First-principles data

| formula | space group | system | theory | result |
|---|---|---|---|---|
| orthorhombic GaRh2Hf | Immm | - | DFT (PBEsol) | density of states within about 0.4 eV of the Fermi energy 0.288 states/eV per atom |
| Co4NiPtGa6 | I4/mmm | at 15 GPa | hybrid DFT (HSE06) | density of states within about 0.4 eV of the Fermi energy 0.190 states/eV per atom |
| monoclinic BiCd2Ag3O6 | C2/m | -2% biaxial strain in the (010) plane | DFT (r2SCAN) | density of states within about 0.4 eV of the Fermi energy 0.177 states/eV per atom; strain energy per atom 8.561 meV atom⁻¹; average in-plane stress (tensile positive) -4.401 GPa |
| orthorhombic ordered ZrSi0.5Ge0.5 | Pmn2_1 | - | hybrid DFT (HSE06) | density of states within about 0.4 eV of the Fermi energy 0.225 states/eV per atom; Γ-point frequency of the computational cell's topmost phonon branch 357.8 1/cm |
| tetragonal CoFeCeP2 | I-4m2 | - | hybrid DFT (HSE06) | density of states within about 0.4 eV of the Fermi energy 0.564 states/eV per atom |
| orthorhombic Rh6AlHf2Sc3 | Immm | -2.4% biaxial strain in the (010) plane | r2SCAN+SOC | density of states within about 0.4 eV of the Fermi energy 0.509 states/eV per atom; strain energy per atom 1.632 meV atom⁻¹; average in-plane stress (tensile positive) -0.447 GPa |
| tetragonal AgNiTi4 | P4/mmm | - | DFT (PBEsol) | density of states within about 0.4 eV of the Fermi energy 0.762 states/eV per atom; Γ-point frequency of the computational cell's topmost phonon branch 315.1 1/cm |
| monoclinic FeReMn2B4 | Pm | - | AM05 | density of states within about 0.4 eV of the Fermi energy 0.611 states/eV per atom; degree of spin polarisation around EF -15.47 %; maximum local spin moment 2.174 Bohr magnetons |
| tetragonal Ga4InCd | I-4m2 | - | SCAN+rVV10 | density of states within about 0.4 eV of the Fermi energy 0.354 states/eV per atom |
| Nb9FeRu2 | C2/m | - | DFT (PBEsol) | density of states within about 0.4 eV of the Fermi energy 0.725 states/eV per atom; modulus of rigidity (Hill average) 82.52 GPa; Young's modulus (Voigt–Reuss–Hill average) 219.7 GPa; Γ-point frequency of the computational cell's topmost phonon branch 268.1 1/cm; E_mix (ref. Nb3Ru and Nb3Fe, both P4/mmm) 1.160 meV atom⁻¹; Poisson's ratio (Voigt–Reuss–Hill average) 0.331 |
| tetragonal NiPt2Zr | P4/mmm | - | DFT-LDA | density of states within about 0.4 eV of the Fermi energy 0.382 states/eV per atom |
| monoclinic SbAsP2 | Cm | - | rVV10 | density of states within about 0.4 eV of the Fermi energy 0.171 states/eV per atom; Γ-point frequency of the computational cell's topmost phonon branch 363.9 1/cm; E_mix (ref. AsP and SbP, both P-3m1) 7.806 meV atom⁻¹ |
| tetragonal AlTi3N | P4/mbm | - | WC | density of states within about 0.4 eV of the Fermi energy 0.845 states/eV per atom |
| tetragonal PtNiMo2Ti8 | I4/mmm | - | DFT-LDA | density of states within about 0.4 eV of the Fermi energy 1.330 states/eV per atom |
| tetragonal Zn4Cu6VTa | I4/mmm | at 20 GPa | SOGGA | density of states within about 0.4 eV of the Fermi energy 0.441 states/eV per atom |
| tetragonal Zn2WTi3 | P4/mmm | - | DFT-LDA | density of states within about 0.4 eV of the Fermi energy 0.908 states/eV per atom |
| triclinic AgTa2F12 | P-1 | - | vdW-DF3-opt2 | density of states within about 0.4 eV of the Fermi energy 0.214 states/eV per atom |
| MnP-type PdGe | Pnma | - | DFT (PBEsol) | density of states within about 0.4 eV of the Fermi energy 0.270 states/eV per atom; Γ-point frequency of the computational cell's topmost phonon branch 238.0 1/cm |
| monoclinic Ir7NiTa4 | C2/m | -1% biaxial strain in the (001) plane | OFR2 | density of states within about 0.4 eV of the Fermi energy 0.569 states/eV per atom |
| trigonal Au3PO4 | P-3m1 | - | DFT-LDA | density of states within about 0.4 eV of the Fermi energy 0.520 states/eV per atom |
| eta-Sn4Au | Ccce | - | optB88-vdW | density of states within about 0.4 eV of the Fermi energy 0.449 states/eV per atom |
| La3Tl2Ga | P-3m1 | - | DFT (r2SCAN) | density of states within about 0.4 eV of the Fermi energy 0.724 states/eV per atom |
| Mg2RuInGa2 | C2/m | - | DFT-LDA | density of states within about 0.4 eV of the Fermi energy 0.426 states/eV per atom |
| orthorhombic PdNi5Hf3Mg3 | Cmm2 | - | DFT (r2SCAN) | density of states within about 0.4 eV of the Fermi energy 0.583 states/eV per atom; Γ-point frequency of the computational cell's topmost phonon branch 283.4 1/cm; E_mix (ref. MgHfPd2 and MgHfNi2, both P4/mmm) 3.231 meV atom⁻¹ |